Computed values

When tetragonal URh6In (space group P4/mmm) is calculated with r2SCAN meta-GGA, the interband ε2 at 0.5 eV is 67, the interband ε2 at 0.75 eV is 67, the interband ε2 at 1 eV is 60, the interband ε2 at 1.25 eV is 53, the interband ε2 at 1.5 eV is 44 and the interband ε2 at 2 eV is 31.
When trigonal Sc2MgZr2 (space group P-3m1) is calculated with r2SCAN meta-GGA, the interband ε2 at 3 eV is 11 and the interband ε2 at 5 eV is 5.6.